{"formula": "CdSnBiSb", "sg": "R3m", "xc": "r²SCAN+rVV10", "net magnetic moment μ [μ_B/atom]": 0.00}